## Ba2SrV3O9 (P-3m1, #164)
PBEsol results
remark: doubtful
average volume per atom: 12 Å^3/atom

## Zr4TiN5 (I4/m)
PBEsol results
average volume per atom: 11 Å^3/atom